First-principles data

HSE06 ΔSCF on r2SCAN+rVV10 geometries gives a surface Hf atom (bonded to 6 O; 0.9 Å below the adsorbate-free surface's top heavy atom) beside reacted Si2H6 (split into H5Si2 (on Hf and O) and H (on Hf)) on clean monoclinic HfO2(001) slab (adsorption density 0.95 nm⁻²) (remark: its lab check passed, but had no case like this; the surface is metastable, as it has a lower form; other products may be lower; less sure for a transition metal in a compound) a core-level Hf 4f7/2 binding-energy shift (relative to the substrate's own line) of -0.02 eV.